| Crystal | Symmetry | Theory | Permittivity at 633 nm (ε1) | Permittivity at 633 nm (ε2) |
|---|---|---|---|---|
| BiZn4Au3Sr2 | P-4m2 | r²SCAN | -7.4 | 18 |
| RhLa4PTe2 | P2/m | r2SCAN+rVV10 | 11 | 7.6 |
| CdNi4Pu | F-43m | r²SCAN | -3.4 | 22 |
| WTaSc2C4 | P2/m | r²SCAN | 6.8 | 17 |